formula; system; functional; remark; result
Al(CH3)2Cl* → Al(CH3)Cl* + CH3* on Al-terminated Al3Ta(110) with 8.6 CH3O nm⁻² preadsorbed; A = 1.4 nm²; optB88-vdW//rev-vdW-DF2; "the same calculation in rev-vdW-DF2 missed its lab check on clean surfaces' barriers; the layer has a lower arrangement that the search missed; the surface itself rearranges; the layer rearranges into a higher form than its reference, and a lower one may exist"; transition-state energy referenced to the vapour-phase reactant 0.86 eV
gaseous MgCpBr; name: bromo(cyclopentadienyl)magnesium; binary-encounter-Bethe (BEB) theory on Hartree-Fock orbitals with an ωB97M-V threshold; this method missed its lab check; peak electron-impact total ionization cross section (TICS) 17.0 Å²
wet-etch reaction in which liquid water breaks the Si-Si bond of silicon modeled as a SiH2(SiH3)-SiH3 cluster; direct reaction in pure water with 4 more waters included explicitly, no intermediate adduct; r2SCAN-D4/SMD//B3LYP-D4; this method missed its lab check; "complexation free energy at 25 °C (reactant complex minus separated reactants) 25.8 kJ/mol; free energy of activation (ΔG‡) measured from the separate reactants for Si-Si bond rupture accompanied by Si-O bond formation and 4 hydrogen transfers at 25 °C 119.2 kJ/mol; Gibbs free energy change from the separated reactants to the product complex at 25 °C -35.1 kJ/mol"
hydrogenated amorphous silicon, with 10% H (modelled as H12Si108); reaction Si-H + NH3 → Si-NH2 + H2 of one molecule with one Si-H bond, at one 1.5 Å bond picked for a low transition state, with the attacked Si bonded to H at 1.50, Si at 2.35, Si at 2.36 and Si at 2.38 Å, and the leaving H to 1 Si; r2SCAN+rVV10; "barely checked against measurements; a learned potential made the glass; other bonds change too; some cells of the glass have a lower form; probably about 0.2 eV too low, to judge by coupled cluster on molecules; the highest of 2 saddles"; transition state energy ETS (referenced to the free gas and pristine glass) 0.80 eV